Q: What does PBEsol give for ZrTl₂F₆ (P3̄m1) (+3% (0001) biaxial strain)?
A: The atomic volume is 17.8 Å3/atom.